First-principles data

Fe3Al2Si3 [P-1], Sn substituting for Si (6-fold site), 1 in 12 / r²SCAN+rVV10 (remark: doubtful: it includes the strain energy of another functional's geometry) / substitutional energy 1.61 eV